compound & space group & theory & reflectance at a wavelength of 450 nm [%] & reflectance at a wavelength of 550 nm [%] & reflectance at a wavelength of 633 nm [%] & reflectance at a wavelength of 650 nm [%] \\
\hline
tetragonal CaNiPtSi2 & I-4m2 & r²SCAN & 37 & 45 & 57 & 59 \\
tetragonal Mg2SnZr & P4/mmm & r²SCAN & 46 & 48 & 51 & 51 \\
orthorhombic Te5Tm2 & Cmcm & r²SCAN+rVV10 & 30 & 34 & 56 & 58 \\
trigonal HfTa3V8 & P3m1 & r²SCAN & 63 & 63 & 62 & 62 \\
SnSbAs2 & Cm & r²SCAN+rVV10 & 76 & 75 & 72 & 72 \\
orthorhombic Nb3Ru2V & Cmmm & r²SCAN & 58 & 63 & 63 & 63 \\
hexagonal In2Mg6Zn & P-62m & r²SCAN & 82 & 80 & 80 & 80 \\
cubic CoMgRhSi & F-43m & r²SCAN & 46 & 52 & 52 & 53 \\
La2IrZn7 & P-4m2 & r²SCAN & 56 & 58 & 62 & 63 \\
hexagonal GaIrZr & P-62m & r²SCAN & 52 & 51 & 46 & 45 \\
tetragonal Ir9RhW2 & P4/mmm & r²SCAN & 66 & 67 & 69 & 69 \\
monoclinic C2LaRh & Cc & r²SCAN & 45 & 43 & 48 & 49 \\